HgTlF₃ (space group Pnma) by r²SCAN+rVV10 => heat of formation -1.75 eV/atom
La2MgH2 (space group I4/mmm) by r²SCAN+D3 => total magnetic moment per atom 0.00 μ_B/atom
K2MnP2O7 (space group Pmmn) by r²SCAN+U => total magnetic moment per atom 0.00 μ_B/atom
NbFeMnO₆ (space group Pna2₁) by r²SCAN+U => mass density 4.78 g/cc, energy relative to competing phases 82 meV per atom
Pt₂LaKO₆ (space group C2/m) by r²SCAN+rVV10 => mass density 6.41 g/cc, energy relative to competing phases 182 meV per atom, cohesive energy 4.97 eV/atom
CeSrN₂ (space group P4/nmm) by r2SCAN => mass density 6.11 g/cc, energy relative to competing phases 70 meV per atom, cohesive energy 5.17 eV/atom
Pb₂BaF₆ (space group P4mm) by r2SCAN => mass density 6.91 g/cc, energy relative to competing phases 52 meV per atom, cohesive energy 4.49 eV/atom
Bi₂LiSbO₆ (space group P2/c) by HSE06 => heat of formation -1.34 eV/atom